1. RuNi4Al5 in P4/mmm: optB88-vdW DOS within ~0.2 eV of E_F 0.448 states/eV per atom
2. Ti2Mo2Pt in I4/mmm: DFT (LDA) DOS within ~0.2 eV of E_F 0.588 states/eV per atom